Simulation summary

We ran LDA on Co5Ni (space group Cmmm) and found that its mean density of states in a window of roughly ±0.2 eV centred on E_F is 1.137 states/eV per atom, its spin polarization around the Fermi energy is -70.26 % and its maximum spin magnetic moment on a single atom is 1.628 Bohr magnetons.
When CaAg₆Ge₂ (space group P4/mmm) (+2% isotropic strain within the (001) plane) is calculated with SOGGA, the mean density of states in a window of roughly ±0.2 eV centred on E_F is 0.269 states/eV per atom, the ΔE vs. the undeformed cell is 3.542 meV per atom and the average in-plane normal stress (+ tensile, − compressive) is 1.607 GPa.
When Sc₂HfO (space group P6₃/mmc) is calculated with WC, the mean density of states in a window of roughly ±0.2 eV centred on E_F is 0.835 states/eV per atom.
We ran optB86b-vdW on BaAu₂Al₂ (space group P4/nmm) (at 0.5 gigapascals) and found that its mean density of states in a window of roughly ±0.2 eV centred on E_F is 0.605 states/eV per atom.
When Ru₅Co₃PtNi (space group P4mm) is calculated with r2SCAN, the mean density of states in a window of roughly ±0.2 eV centred on E_F is 1.135 states/eV per atom, the spin polarization around the Fermi energy is -8.30 % and the maximum spin magnetic moment on a single atom is 1.464 Bohr magnetons.
We ran WC on FeNiSb (space group P6̄2m) (remark: not the ground state) and found that its mean density of states in a window of roughly ±0.2 eV centred on E_F is 0.901 states/eV per atom, its spin polarization around the Fermi energy is -57.97 % and its maximum spin magnetic moment on a single atom is 2.062 Bohr magnetons.
We ran LDA on CuSnSb (space group P3m1) and found that its mean density of states in a window of roughly ±0.2 eV centred on E_F is 0.419 states/eV per atom and its average Fermi velocity is 10.36 10⁵ m/s.
When CuInSn (space group R3m) is calculated with PBEsol, the mean density of states in a window of roughly ±0.2 eV centred on E_F is 0.410 states/eV per atom and the average Fermi velocity is 10.76 10⁵ m/s.
When Ru₃Co₂Al₅ (space group P2/m) is calculated with PBEsol, the mean density of states in a window of roughly ±0.2 eV centred on E_F is 0.678 states/eV per atom.
We ran PBEsol on La₂PdP₂ (space group P6₃/mmc) (at 1.5 gigapascals) and found that its mean density of states in a window of roughly ±0.2 eV centred on E_F is 0.307 states/eV per atom.
We ran BLYP on rock-salt TaC (uniaxial [110] strain of +1.6%, laterally clamped) and found that its mean density of states in a window of roughly ±0.2 eV centred on E_F is 0.341 states/eV per atom, its average Fermi velocity is 8.916 10⁵ m/s, its ΔE vs. the undeformed cell is 4.972 meV per atom and its uniaxial stress (tension positive) is 8.579 GPa.
We ran PBEsol on Ta₃CaN (space group Cmcm) and found that its mean density of states in a window of roughly ±0.2 eV centred on E_F is 0.570 states/eV per atom, its G_H is 69.40 GPa, its polycrystalline Young's modulus (Hill) is 176.2 GPa, its ν (Hill average) is 0.269, its isotropic aggregate V_P is 4.293 km/s and its speed of sound (shear waves, polycrystal) is 2.413 km/s.
When YGaGe (space group P63/mmc) (on the lattice of YSiGe) is calculated with LDA (remark: doubtful), the mean density of states in a window of roughly ±0.2 eV centred on E_F is 0.309 states/eV per atom.
When In₂Ga₃N₂Sb₃ (space group R3m) is calculated with GAM, the mean density of states in a window of roughly ±0.2 eV centred on E_F is 0.203 states/eV per atom.
We ran HISS on RhCo₆Pt (space group P6̄m2) and found that its mean density of states in a window of roughly ±0.2 eV centred on E_F is 0.220 states/eV per atom, its spin polarization around the Fermi energy is -15.19 % and its maximum spin magnetic moment on a single atom is 2.182 Bohr magnetons.
We ran r2SCAN on RuCo₂GeSi₂ (space group Amm2) and found that its mean density of states in a window of roughly ±0.2 eV centred on E_F is 0.227 states/eV per atom, its spin polarization around the Fermi energy is 34.90 % and its maximum spin magnetic moment on a single atom is 1.036 Bohr magnetons.
We ran LDA+U on SrCaFeGeO6 (space group F-43m) (on the lattice of SrCaFeSnO6) and found that its mean density of states in a window of roughly ±0.2 eV centred on E_F is 0.542 states/eV per atom, its spin polarization around the Fermi energy is 15.87 % and its maximum spin magnetic moment on a single atom is 4.033 Bohr magnetons.
When V₇Ni (space group Im3̄m) is calculated with BEEF-vdW, the mean density of states in a window of roughly ±0.2 eV centred on E_F is 1.343 states/eV per atom, the G_H is 48.30 GPa, the polycrystalline Young's modulus (Hill) is 133.4 GPa, the single-crystal elastic constant C11 is 290.0 GPa, the single-crystal elastic constant C12 is 136.5 GPa and the single-crystal elastic constant C44 is 35.10 GPa.
We ran HSE06 on La₂Li₃AlGe₄ (space group P4̄m2) (cell parameters taken from La₂Li₃AlSn₄) and found that its mean density of states in a window of roughly ±0.2 eV centred on E_F is 0.069 states/eV per atom.
When La₂Pt₄InSi₃ (space group P4̄m2) (-1% isotropic strain within the (001) plane) is calculated with r2SCAN (remark: doubtful), the mean density of states in a window of roughly ±0.2 eV centred on E_F is 0.457 states/eV per atom.
We ran HSE06 on Ti3Pd3Si2Ge (space group P-6) and found that its mean density of states in a window of roughly ±0.2 eV centred on E_F is 0.272 states/eV per atom.
We ran rSCAN on Hf₄ZnGaN₂ (space group P6̄m2) and found that its mean density of states in a window of roughly ±0.2 eV centred on E_F is 0.293 states/eV per atom.
When AlBiTe (space group Cmc21) is calculated with HSE06, the mean density of states in a window of roughly ±0.2 eV centred on E_F is 0.173 states/eV per atom.
We ran HSEsol on LiMgLa2Rh2Si4 (space group C222) and found that its mean density of states in a window of roughly ±0.2 eV centred on E_F is 0.465 states/eV per atom.
When Zr₂TaTe₆ (space group C2/m) ([100], [010] shear strain component = +1.5%) is calculated with LDA, the mean density of states in a window of roughly ±0.2 eV centred on E_F is 0.480 states/eV per atom.
When W₂Co₃Al₃ (space group P4mm) is calculated with revTPSS, the mean density of states in a window of roughly ±0.2 eV centred on E_F is 0.796 states/eV per atom.
We ran r2SCAN on HfCuSn (space group P6₃/mmc) (remark: doubtful: the k-mesh, or the interpolation on it, may be too coarse) and found that its mean density of states in a window of roughly ±0.2 eV centred on E_F is 0.326 states/eV per atom.
We ran r2SCAN+D4 on monteponite (CdO) (ε_biax = +1.6% in the (001) plane, all other strains zero) and found that its mean density of states in a window of roughly ±0.2 eV centred on E_F is 0.073 states/eV per atom.
When ScTiNi₄Al₂ (space group P6̄m2) is calculated with TM, the mean density of states in a window of roughly ±0.2 eV centred on E_F is 0.824 states/eV per atom.
We ran PBEsol on Mg₃Y₂Co₂ (space group Cmmm) ([100], [010] shear strain component = +2.4%) and found that its mean density of states in a window of roughly ±0.2 eV centred on E_F is 0.739 states/eV per atom, its ΔE vs. the undeformed cell is 1.295 meV per atom and its shear stress τ is 0.815 GPa.
We ran LDA on MoReSe₄ (space group P6̄m2) and found that its mean density of states in a window of roughly ±0.2 eV centred on E_F is 0.628 states/eV per atom and its maximum spin magnetic moment on a single atom is 0.000 Bohr magnetons.
We ran HSE06 on Zr8Rh (space group I4/mmm) (remark: doubtful) and found that its mean density of states in a window of roughly ±0.2 eV centred on E_F is 1.081 states/eV per atom.